Mo(CO)6 adsorbed on amorphous HfO2 (F: 6.7 nm⁻²), coverage 0.84 per nm², intact | r²SCAN+rVV10 (remark: not checked against measurements; one small patch, and a learned potential made the glass; the surface is metastable, as it has a lower form) | adsorption energy (negative if bound) -0.98 eV
F-precovered Ru(0001) (11.8 F per nm²) with adsorbed SiH4, 1.02 nm² cell | RPBE//rev-vdW-DF2 (remark: the same calculation in rev-vdW-DF2 missed its lab check on clean surfaces) | adsorption energy (negative if bound) -0.01 eV
adsorbed GeH4 on clean GaN(10-10), coverage 1.01 per nm², intact | rev-vdW-DF2//r²SCAN+rVV10 (remark: not checked against measurements; at best metastable, as a reacted form is lower in r2SCAN+rVV10) | adsorption energy (negative if bound) -0.43 eV
hexafluoroacetylacetone (enol) adsorbed on Si(111), with one Cl on each top Si atom, coverage 0.87 per nm², intact | rev-vdW-DF2//r²SCAN+rVV10 (remark: not checked against measurements) | adsorption energy (negative if bound) -0.36 eV
HCN adsorbed on a silicon-terminated NbSi2(10-12) slab precovered with 2.0 nitrogen atoms per nm², 1.53 nm² cell | optB88-vdW//rev-vdW-DF2 (remark: the same calculation in rev-vdW-DF2 missed its lab check on clean surfaces; the surface itself rearranges; the search may have missed a lower arrangement of the layer) | adsorption energy (negative if bound) -2.08 eV | change in adsorption energy from the clean surface (positive if weaker) 0.04 eV
Zr(NEtMe)4 adsorbed on a free monolayer of MoS2, with one top S in 16 missing, coverage 0.72 per nm², intact | RPBE-D3//r²SCAN+rVV10 (remark: not checked against measurements; the gap nearly closes, so it's sensitive to the cell and method) | adsorption energy (negative if bound) -1.11 eV
Rh(hfac)(CO)2 adsorbed on Rh(111) precovered with 11.4 Al per nm², 1.57 nm² cell, hfac: hexafluoroacetylacetonate | r²SCAN+rVV10//rev-vdW-DF2 (remark: the same calculation in rev-vdW-DF2 missed its lab check on clean surfaces; the surface itself rearranges; it may split as it lands; the layer has a lower arrangement that the search missed; the search may have missed a lower arrangement of the layer; the slab's lower magnetic state isn't used) | adsorption energy (negative if bound) -6.06 eV
CH3NCH2 adsorbed on the Si-precovered (12.8 nm⁻²), Co/Si-terminated (100) surface of CoSi, 1.17 nm² cell | optB88-vdW//rev-vdW-DF2 (remark: the same calculation in rev-vdW-DF2 missed its lab check on clean surfaces) | adsorption energy (negative if bound) -1.87 eV | change in adsorption energy from the clean surface (positive if weaker) -0.03 eV
BCl3 on the AlN(0001) surface with three F atoms per four top-layer Al, coverage 1.00 per nm², intact | ωB97M-V//r²SCAN+rVV10 (remark: not checked against measurements; the slab has an unscreened polarization field; a bond of the surface opens) | adsorption energy (negative if bound) -2.01 eV
AlCl3 adsorbed on Al/Ni-terminated NiAl(110) precovered with 2.4 dmap per nm², 1.64 nm² cell, dmap: 1-dimethylamino-2-propoxide | r²SCAN+rVV10//rev-vdW-DF2 (remark: the same calculation in rev-vdW-DF2 missed its lab check on clean surfaces; the layer has a lower arrangement that the search missed) | adsorption energy (negative if bound) -2.21 eV
HI adsorbed on the (111) face of iridium with an existing adlayer of 1.9 EtCp/nm², 1.61 nm² cell | RPBE//rev-vdW-DF2 (remark: the same calculation in rev-vdW-DF2 missed its lab check on clean surfaces) | adsorption energy (negative if bound) -0.08 eV
DEZ on clean NiO(100), coverage 0.73 per nm², intact | RPBE-D3//r²SCAN+rVV10 (remark: not checked against measurements; no Hubbard U) | adsorption energy (negative if bound) -1.11 eV
Al(CH3)2(N(CH3)2) adsorbed on Al-terminated D0₂₃-ZrAl3(110) | RPBE//rev-vdW-DF2 (remark: the same calculation in rev-vdW-DF2 missed its lab check; some starts fell apart, so it may be short-lived) | adsorption energy (negative if bound) -0.79 eV | formation energy (against Al(s), CH4(g), NH3(g) and H2(g)) 2.61 eV
aniline adsorbed on β-Si3N4(0001) with 6.0 Cl and 6.0 NH per nm², coverage 0.67 per nm², intact | HSE06-D3//r²SCAN+rVV10 (remark: not checked against measurements) | adsorption energy (negative if bound) -0.46 eV
MoF5 on C2H5-precovered Mo(110) (3.6 C2H5/nm²), 1.12 nm² cell | rev-vdW-DF2 (remark: this method missed its lab check on clean surfaces; it may split as it lands) | adsorption energy (negative if bound) -4.26 eV
Ti(OiPr)4 adsorbed on Si0.5Ge0.5(100)-(2×1), with one Cl on each dimer atom, coverage 0.41 per nm², intact | RPBE-D3//r²SCAN+rVV10 (remark: not checked against measurements; one random arrangement of the alloy; at best metastable, as a reacted form is lower in r2SCAN+rVV10) | adsorption energy (negative if bound) -0.66 eV
Si2H6 on the Si-terminated RhSi(011) surface (MnP type, axes b < a < c) with a precoverage of 12.6 Si per nm², 1.58 nm² cell | rev-vdW-DF2 (remark: this method missed its lab check on clean surfaces; the search may have missed a lower arrangement of the layer) | adsorption energy (negative if bound) -0.44 eV
Al(CH3)3 adsorbed on the CH3O-precovered Al-terminated Al3Ta(110) surface (8.6 CH3O/nm²), 1.4 nm² cell | r²SCAN+rVV10//rev-vdW-DF2 (remark: the same calculation in rev-vdW-DF2 missed its lab check on clean surfaces; an adsorbed state may be short-lived; the layer has a lower arrangement that the search missed) | adsorption energy (negative if bound) -0.52 eV
Co(CH2CHCH2)(CO)3 adsorbed on a silicon-terminated CoSi2(111) slab precovered with 6.1 iodine atoms per nm², 1.49 nm² cell | RPBE//rev-vdW-DF2 (remark: the same calculation in rev-vdW-DF2 missed its lab check on clean surfaces; the search may have missed a lower arrangement of the layer) | adsorption energy (negative if bound) 0.18 eV | change in adsorption energy from the clean surface (positive if weaker) -0.11 eV
H2 adsorbed on Ru/Si-terminated CsCl-type RuSi(110) precovered with 8.2 Cl per nm², 0.97 nm² cell | r²SCAN+rVV10//rev-vdW-DF2 (remark: the same calculation in rev-vdW-DF2 missed its lab check on clean surfaces; the layer rearranges into a higher form than its reference, and a lower one may exist; the layer has a lower arrangement that the search missed; the search may have missed a lower arrangement of the layer) | adsorption energy (negative if bound) -0.16 eV | change in adsorption energy from the clean surface (positive if weaker) 0.32 eV
Ni(CO)4 on nickel-terminated δ-Ni2Si(100) (axes b < a < c) with a pre-existing N(CH3)2 coverage of 2.9 per nm², 1.05 nm² cell | r²SCAN+rVV10//rev-vdW-DF2 (remark: the same calculation in rev-vdW-DF2 missed its lab check on clean surfaces; may include the slab's own magnetism; the layer rearranges into a higher form than its reference, and a lower one may exist; an adsorbed state may be short-lived; it may split as it lands) | adsorption energy (negative if bound) -2.12 eV | change in adsorption energy from the clean surface (positive if weaker) 0.09 eV
Si2Cl6 on EtCp-covered Ni/Si-terminated NiSi(111) (1.9 EtCp per nm²), 1.54 nm² cell | RPBE//rev-vdW-DF2 (remark: the same calculation in rev-vdW-DF2 missed its lab check on clean surfaces) | adsorption energy (negative if bound) 0.36 eV
dicobalt hexacarbonyl tert-butylacetylene adsorbed on bare β-Ga2O3(010), coverage 0.73 per nm², intact | HSE06-D3//r²SCAN+rVV10 (remark: not checked against measurements; the surface is metastable, as it has a lower form) | adsorption energy (negative if bound) -2.28 eV
GaMe3 adsorbed on Ge(111), with one Cl on each top Ge atom, coverage 0.80 per nm², intact | ωB97M-V//r²SCAN+rVV10 (remark: not checked against measurements) | adsorption energy (negative if bound) -0.40 eV
PH3 adsorbed on amorphous Ta2O5 with 4.7 OH per nm², coverage 0.79 per nm², intact | ωB97M-V//r²SCAN+rVV10 (remark: not checked against measurements; one small patch, and a learned potential made the glass; the surface is metastable, as it has a lower form) | adsorption energy (negative if bound) -0.57 eV
Al(N(CH3)2)3 adsorbed on Al-terminated RuAl(100) precovered with 1.9 chd per nm², 1.61 nm² cell, chd: 1,3-cyclohexadiene | rev-vdW-DF2 (remark: this method missed its lab check on clean surfaces) | adsorption energy (negative if bound) -1.31 eV | change in adsorption energy from the clean surface (positive if weaker) 1.65 eV